First-principles data

[r2SCAN-D4/SMD//B3LYP-D4 with 12 explicit outer waters] aqueous equilibrium [Sc(H2O)7]³⁺ + C2H4O7P2⁴⁻ ⇌ [Sc(C2H5O7P2)(OH)(H2O)3]⁻ + 3 H2O, ligand, in any protonation state: 1-hydroxyethane-1,1-diphosphonate (remark: the same calculation in ωB97M-V/SMD missed its lab check; the method's mean absolute error on like measurements is 1.9 log units): log₁₀ K_bind (25 °C) = 23.0
[PBE0-D3(BJ)/SMD//B3LYP-D4 with no outer waters] the aqueous equilibrium [TiF5(H2O)]⁻ + F⁻ ⇌ [TiF6]²⁻ + H2O (remark: the same calculation in ωB97M-V/SMD missed its lab check; the method's mean absolute error on like measurements is 8.8 log units): log₁₀ K_bind (25 °C) = 14.9